r2SCAN+U predicts that Ba₂FeSnO₆ (Fm3̄m, #225) has a principal component of the electric field gradient at the barium site of 0.00 ×10²¹ V/m², a principal component of the electric field gradient at the iron site of 0.00 ×10²¹ V/m², a principal component of the electric field gradient at the tin site of 0.00 ×10²¹ V/m², a principal component of the electric field gradient at the oxygen site of 12.6 ×10²¹ V/m², an EFG asymmetry parameter η at the O site of 0.00 and an O quadrupolar coupling magnitude of 7.77 MHz.